Computed values

Task: estimate the r²SCAN+rVV10 result for Cs6AgAu2Br3 (C2/m).
Answer: EFG tensor eigenvalue Vzz for Ag 0.154 ×10²¹ V/m² and η of the EFG at Ag 0.14

Q: What does r²SCAN+rVV10 give for Nb2MoSe4S2 (R3m, no. 160)?
A: The EFG tensor eigenvalue Vzz for Mo is -9.24 ×10²¹ V/m², the η of the EFG at Mo is 0.01, the Mo NQCC (absolute value) is 4.92 MHz and the highest-frequency Mo NQR line is 1.47 MHz.

Task: estimate the DFT-r2SCAN result for K2EuIO6 (Fm-3m, no. 225).
Answer: EFG tensor eigenvalue Vzz for K 0.017 ×10²¹ V/m², η of the EFG at K 0.00, K NQCC (absolute value) 0.025 MHz, highest-frequency K NQR line 0.012 MHz, EFG tensor eigenvalue Vzz for I -0.166 ×10²¹ V/m² and η of the EFG at I 0.00

Task: estimate the DFT-r2SCAN result for LaTa3O9 (C2/m, no. 12).
Answer: EFG tensor eigenvalue Vzz for La 2.75 ×10²¹ V/m², η of the EFG at La 0.63, La NQCC (absolute value) 13.7 MHz and highest-frequency La NQR line 2.81 MHz

Task: estimate the r²SCAN+rVV10 result for Tl2YPuS4 (P2/m).
Answer: EFG tensor eigenvalue Vzz for Y 2.00 ×10²¹ V/m² and η of the EFG at Y 0.02

Q: What does DFT-r2SCAN give for Ca2AgGa7 (P-4m2, no. 115)?
A: The EFG tensor eigenvalue Vzz for Ca is 0.87 ×10²¹ V/m², the η of the EFG at Ca is 0.96, the Ca NQCC (absolute value) is 0.855 MHz, the highest-frequency Ca NQR line is 0.165 MHz, the EFG tensor eigenvalue Vzz for Ag is -5.06 ×10²¹ V/m² and the η of the EFG at Ag is 0.00.

Q: What does DFT-r2SCAN give for La2Rh2Zn (Immm, no. 71)?
A: The EFG tensor eigenvalue Vzz for La is 5.51 ×10²¹ V/m², the η of the EFG at La is 0.56, the La NQCC (absolute value) is 27.4 MHz, the highest-frequency La NQR line is 5.68 MHz, the EFG tensor eigenvalue Vzz for Rh is 14.1 ×10²¹ V/m² and the η of the EFG at Rh is 0.47.

Q: What does r²SCAN+U give for Cs5CdNi4F15 (P6_3/mmc, no. 194)?
A: The EFG tensor eigenvalue Vzz for Cd is 2.26 ×10²¹ V/m² and the η of the EFG at Cd is 0.00.

Q: What does r²SCAN+rVV10 give for AlBr2Cl (Amm2)?
A: The EFG tensor eigenvalue Vzz for Al is -0.31 ×10²¹ V/m², the η of the EFG at Al is 0.35, the Al NQCC (absolute value) is 1.10 MHz, the highest-frequency Al NQR line is 0.323 MHz, the EFG tensor eigenvalue Vzz for Cl is -13.0 ×10²¹ V/m² and the η of the EFG at Cl is 0.08.

Q: What does DFT-r2SCAN give for Y5FeAg2 (Pbam, no. 55)?
A: The EFG tensor eigenvalue Vzz for Fe is 1.67 ×10²¹ V/m², the η of the EFG at Fe is 0.28, the EFG tensor eigenvalue Vzz for Ag is 7.15 ×10²¹ V/m² and the η of the EFG at Ag is 0.99.

Q: What does r²SCAN+rVV10 give for Y5SnSe4 (I4/m, no. 87)?
A: The EFG tensor eigenvalue Vzz for Sn is 2.08 ×10²¹ V/m², the η of the EFG at Sn is 0.00, the EFG tensor eigenvalue Vzz for Se is -1.39 ×10²¹ V/m² and the η of the EFG at Se is 0.44.

Q: What does DFT-r2SCAN give for TaAs2 (C2/m)?
A: The EFG tensor eigenvalue Vzz for Ta is -15.6 ×10²¹ V/m², the η of the EFG at Ta is 0.37, the Ta NQCC (absolute value) is 1195 MHz and the highest-frequency Ta NQR line is 252 MHz.

Task: estimate the DFT-r2SCAN result for Mg2Ni2Ge (Immm, no. 71).
Answer: EFG tensor eigenvalue Vzz for Mg 1.09 ×10²¹ V/m², η of the EFG at Mg 0.61, Mg NQCC (absolute value) 5.24 MHz, highest-frequency Mg NQR line 1.48 MHz, EFG tensor eigenvalue Vzz for Ni -4.20 ×10²¹ V/m² and η of the EFG at Ni 0.39

Task: estimate the DFT-r2SCAN result for Sc2Rh2In (Immm, no. 71).
Answer: EFG tensor eigenvalue Vzz for In 23.7 ×10²¹ V/m², η of the EFG at In 0.62, In NQCC (absolute value) 442 MHz and highest-frequency In NQR line 71.4 MHz

Q: What does r²SCAN+rVV10 give for Y3AuS (Pnma)?
A: The EFG tensor eigenvalue Vzz for S is 0.72 ×10²¹ V/m², the η of the EFG at S is 0.91, the S NQCC (absolute value) is 1.22 MHz and the highest-frequency S NQR line is 0.686 MHz.

Task: estimate the DFT-r2SCAN result for Ti4Ni2O (Fd-3m, no. 227).
Answer: EFG tensor eigenvalue Vzz for Ni -1.34 ×10²¹ V/m², η of the EFG at Ni 0.00, Ni NQCC (absolute value) 5.26 MHz, highest-frequency Ni NQR line 2.63 MHz, EFG tensor eigenvalue Vzz for O 0.32 ×10²¹ V/m² and η of the EFG at O 0.00